First-principles data

When SiMe3Cl adsorbed on bare amorphous HfO2 (coverage 0.84 per nm², intact) is calculated with r2SCAN+rVV10 (remark: one small patch, and a learned potential made the glass; at best metastable, as a reacted form is lower in r2SCAN+rVV10), the Bader charge on the adsorbate (net, positive for electron loss) is 0.07 e and the vacuum-level change caused by the adsorbate is -0.95 eV.
When HI adsorbed on Rh(111) with a precoverage of 3.0 CH2CHCH2 nm⁻² (slab area 1.01 × 10⁻¹⁴ cm² per cell) is calculated with rev-vdW-DF2 (remark: an adsorbed state may be short-lived), the Bader charge on the adsorbate (net) is 0.05 e, the adsorption-induced work function shift Δφ is -0.07 eV and the largest harmonic frequency of the adsorbed species is 1627 cm⁻¹.
We ran r2SCAN+rVV10 on ZnEt2 adsorbed on bare amorphous Al2O3 (associative (non-dissociative) adsorption at 0.90 nm⁻²) (remark: one small patch, and a learned potential made the glass; at best metastable, as a reacted form is lower in r2SCAN+rVV10; a bond of the surface opens) and found that its Bader charge on the adsorbate (net, positive for electron loss) is -0.05 e and its vacuum-level change caused by the adsorbate is -0.38 eV.
When W(NtBu)2(NMe2)2 adsorbed on Si(100)-(2×1), with one NH2 and one H on each dimer, and every NH2 on the same side of the row (coverage 0.42 per nm², intact) is calculated with r2SCAN+rVV10, the Bader charge on the adsorbate (net, positive for electron loss) is 0.00 e and the vacuum-level change caused by the adsorbate is -0.09 eV.
When NH2NH adsorbed on Ir(211) precovered with hexafluoroacetylacetonate at 1.6 per nm² (1.82 nm² cell, hfac: hexafluoroacetylacetonate) is calculated with rev-vdW-DF2, the Bader charge on the adsorbate (net) is 0.00 e, the adsorption-induced work function shift Δφ is -0.34 eV and the largest harmonic frequency of the adsorbed species is 3355 cm⁻¹.
We ran rev-vdW-DF2 on Si2H6/NiSi2(111) (Si-terminated, Si precoverage 15.6 nm⁻²) (slab area 1.15 × 10⁻¹⁴ cm² per cell) and found that its Bader charge on the adsorbate (net) is -0.05 e, its adsorption-induced work function shift Δφ is -0.08 eV and its largest harmonic frequency of the adsorbed species is 2143 cm⁻¹.
We ran r2SCAN+rVV10 on O2 adsorbed on the clean NiO(100) surface (associative (non-dissociative) adsorption at 0.73 nm⁻²) (remark: no Hubbard U) and found that its Bader charge on the adsorbate (net, positive for electron loss) is -0.20 e, its vacuum-level change caused by the adsorbate is 0.13 eV and its size of the Hirshfeld-partitioned spin moment on the adsorbed species is 1.63 μ_B.
We ran rev-vdW-DF2 on NH2NH adsorbed on Ru(0001) with a precoverage of 5.9 CH3 nm⁻² (slab area 1.02 × 10⁻¹⁴ cm² per cell) and found that its Bader charge on the adsorbate (net) is -0.30 e, its adsorption-induced work function shift Δφ is -0.17 eV and its largest harmonic frequency of the adsorbed species is 3345 cm⁻¹.
When CH2CH2OH adsorbed on Mo(110) precovered with 2.3 (Cp) per nm² (1.75 nm² cell) is calculated with rev-vdW-DF2, the Bader charge on the adsorbate (net) is -0.56 e, the adsorption-induced work function shift Δφ is -0.02 eV and the largest harmonic frequency of the adsorbed species is 3260 cm⁻¹.
When GaMe3 adsorbed on α-quartz SiO2(10-10) with 7.6 vicinal silanols per nm² (coverage 0.76 per nm², intact) is calculated with r2SCAN+rVV10, the Bader charge on the adsorbate (net, positive for electron loss) is 0.00 e and the vacuum-level change caused by the adsorbate is 0.01 eV.
We ran rev-vdW-DF2 on AlH(CH3) on Al/Co-terminated CoAl(110) in the presence of preadsorbed PF3 (3.3 × 10¹⁴ cm⁻²) (slab area 0.91 × 10⁻¹⁴ cm² per cell) (remark: a bond is so stretched that an adsorbate may be little more than its pieces) and found that its Bader charge on the adsorbate (net) is 0.79 e, its adsorption-induced work function shift Δφ is -0.29 eV and its largest harmonic frequency of the adsorbed species is 3027 cm⁻¹.
When atomic I adsorbed on Ru/Si-terminated CsCl-type RuSi(110) precovered with 5.1 I per nm² (slab area 0.97 × 10⁻¹⁴ cm² per cell) is calculated with rev-vdW-DF2, the Bader charge on the adsorbate (net) is -0.22 e, the adsorption-induced work function shift Δφ is 0.12 eV and the largest harmonic frequency of the adsorbed species is 125 cm⁻¹.
When Si-terminated IrSi(011) (axes b < a < c) precovered with 10.2 H per nm² with one more adsorbed H atom (slab area 1.57 × 10⁻¹⁴ cm² per cell) is calculated with rev-vdW-DF2, the Bader charge on the adsorbate (net) is -0.08 e, the adsorption-induced work function shift Δφ is -0.02 eV and the largest harmonic frequency of the adsorbed species is 2094 cm⁻¹.
When CH3CH(CH2)NCHCH adsorbed on Ni/Si-terminated NiSi(010) (axes b < a < c) is calculated with rev-vdW-DF2, the Bader charge on the adsorbate (net) is -1.94 e, the work function shift on adsorption at 1 adsorbate per 1.16 nm² is -0.82 eV and the largest harmonic frequency of the adsorbed species is 3045 cm⁻¹.
We ran rev-vdW-DF2 on CH2C adsorbed on the Al-terminated NiAl(100) surface and found that its Bader charge on the adsorbate (net) is -2.45 e, its work function shift on adsorption at 1 adsorbate per 1.0 nm² is -0.03 eV and its largest harmonic frequency of the adsorbed species is 2980 cm⁻¹.
We ran r2SCAN+rVV10 on acetylacetone (enol) adsorbed on graphite(0001) (associative (non-dissociative) adsorption at 0.77 nm⁻²) and found that its Bader charge on the adsorbate (net, positive for electron loss) is -0.01 e and its ΔWF on adsorption is -0.12 eV.
We ran r2SCAN+rVV10 on bare m-ZrO2(001) with adsorbed BCl3 (associative (non-dissociative) adsorption at 0.93 nm⁻²) (remark: the surface is metastable, as it has a lower form; at best metastable, as a reacted form is lower in r2SCAN+rVV10; a bond of the surface opens) and found that its Bader charge on the adsorbate (net, positive for electron loss) is 0.07 e and its vacuum-level change caused by the adsorbate is 0.41 eV.
We ran r2SCAN+rVV10 on ZrCp(NMe2)3 adsorbed on bare In0.5Ga0.5As(110) (associative (non-dissociative) adsorption at 0.51 nm⁻²) (remark: the alloy is an ordered stand-in) and found that its Bader charge on the adsorbate (net, positive for electron loss) is 0.09 e and its vacuum-level change caused by the adsorbate is -0.79 eV.
We ran r2SCAN+rVV10 on CF3 adsorbed on hydroxylated anatase TiO2(001), with 4.7 terminal OH per nm² (coverage 0.78 per nm², intact) (remark: a self-trapped state could be lower; the gap nearly closes, so it's sensitive to the cell and method; the real surface's reconstruction is left out; at best metastable, as a reacted form is lower in r2SCAN+rVV10; a bond of the surface opens) and found that its Bader charge on the adsorbate (net, positive for electron loss) is 0.54 e, its vacuum-level change caused by the adsorbate is -0.26 eV and its size of the Hirshfeld-partitioned spin moment on the adsorbed species is 0.00 μ_B.
When aniline adsorbed on bare Ge(111), with adatoms and rest atoms (2×2) (associative (non-dissociative) adsorption at 0.60 nm⁻²) is calculated with r2SCAN+rVV10 (remark: a bond of the surface opens), the Bader charge on the adsorbate (net, positive for electron loss) is 0.11 e and the vacuum-level change caused by the adsorbate is -0.53 eV.
When PF3 adsorbed on Ni-terminated δ-Ni2Si(100) (axes b < a < c) precovered with 1.9 PF3 per nm² (1.05 nm² cell) is calculated with rev-vdW-DF2, the Bader charge on the adsorbate (net) is 0.00 e, the adsorption-induced work function shift Δφ is 0.12 eV and the largest harmonic frequency of the adsorbed species is 835 cm⁻¹.
When CH3 adsorbed on the silicon-terminated (112) face of tetragonal MoSi2 already covered with 12.1 oxygen atoms per square nanometer (slab area 1.24 × 10⁻¹⁴ cm² per cell) is calculated with rev-vdW-DF2 (remark: the surface itself rearranges; the layer rearranges into a higher form than its reference, and a lower one may exist; the layer has a lower arrangement that the search missed; may include a further rebuilding of the surface), the Bader charge on the adsorbate (net) is -0.65 e, the adsorption-induced work function shift Δφ is -0.53 eV and the largest harmonic frequency of the adsorbed species is 3034 cm⁻¹.
We ran rev-vdW-DF2 on SiH2I adsorbed on Si-terminated C54-TiSi2(111) precovered with 1.7 C6H6 per nm² (1.82 nm² cell) and found that its Bader charge on the adsorbate (net) is -0.41 e, its adsorption-induced work function shift Δφ is 0.29 eV and its largest harmonic frequency of the adsorbed species is 2056 cm⁻¹.